## Pt3Ti3Ge2Si (Imm2, #44)
r²SCAN results
unit-cell parameter a: 4.184 angstrom
unit cell dimension b: 12.56 angstrom
lattice parameter c: 5.922 angstrom

## ordered Cd0.4Zn0.6S0.2Se0.8 (R3m, #160), Mg substituting for Cd (Mg_{Cd}) (next to 3 S and 1 Se), sublattice concentration 1/8
r²SCAN results
unit-cell parameter a: 4.085 angstrom
lattice parameter c: 50.40 angstrom
mean dopant–neighbour distance over the 4 closest atoms: 2.483 angstrom
change in cell volume per atom: -0.533 %

## AlSrBa2O (P4/mmm, #123)
MACE-MPA-0 (machine-learned potential) results
Hill-averaged shear modulus GH: 23.88 GPa
modulus of elasticity (Hill average): 58.42 GPa
ω_max(Γ) of the simulation cell: 205.3 1/cm
isotropic Poisson ratio (VRH): 0.223
polycrystalline P-wave velocity: 3.952 km/s
vt (polycrystal): 2.359 km/s

## Al4InN2P3 (11-20) surface (R3m, #160), d_slab = 7.3 Å
HSE12s+SOC results
computed Eg (direct): 1.929 eV